Simulation summary

NdMn2O5 (Pbam, #55) by r2SCAN+U => mean Bader charge (Nd) 2.26 e, mean Bader charge (Mn) 1.90 e, mean Bader charge (O) -1.21 e